{"formula": "LiThF5", "sg": "P212121", "xc": "r2SCAN meta-GGA", "formation energy from the elements [eV per atom]": -4.04}
{"formula": "H2 P1 Rb1", "sg": "No. 11", "xc": "r2SCAN meta-GGA", "formation energy from the elements [eV per atom]": -0.35}
{"formula": "Al3 Li1 Y2", "sg": "No. 194", "xc": "r2SCAN meta-GGA", "formation energy from the elements [eV per atom]": -0.43}
{"formula": "Ge1 Mn2 Pd1", "sg": "No. 123", "xc": "r2SCAN meta-GGA", "formation energy from the elements [eV per atom]": -0.30}